Calculated properties

Task: estimate the HSE06 result for a neutral Zn-on-Mg antisite in MgLa2Zn [Fm-3m] (32-atom cell).
Answer: DOS within ~0.4 eV of E_F 0.789 states/eV per atom

Q: What does mTASK give for a neutral missing strontium atom (site 1 of 3) in orthorhombic Sr₅Tl₃ [Fmmm] (supercell of 32 atoms)?
A: The DOS within ~0.4 eV of E_F is 0.797 states/eV per atom.